DFT results

Compound, Space group, System, Method, Result
lithium indium disulfide (LiInS2), "P3m1, #156", -, DFT (PBEsol), G_VRH 15.23 GPa; Young's modulus E in the Hill approximation 41.59 GPa; C11 99.24 GPa; C12 41.71 GPa; C13 25.68 GPa
As2 Cl9 Cs3, "P-3m1, #164", -, DFT (LDA), mean atomic volume 26 Å³/atom
Ag1 Ba1 La1 S3, "Cmcm, #63", -, r2SCAN+SOC, mean atomic volume 26 Å³/atom
ordered Sn0.1Ge0.3Si0.6, "Imm2, #44", +1.5% biaxial strain in the (100) plane, r2SCAN+rVV10, mean atomic volume 22 Å³/atom